Simulation summary

## AlBrCl2* on Al-terminated Al3Ti(110)
rev-vdW-DF2 results
shortest bond from adsorbate Al to surface Ti: 2.73 Å
shortest bond from adsorbate Al to surface Al: 2.92 Å
shortest bond from adsorbate Cl to surface Al: 2.37 Å
Al-Br bond length within the adsorbate: 2.34 Å
Al-Cl bond length within the adsorbate: 2.37 Å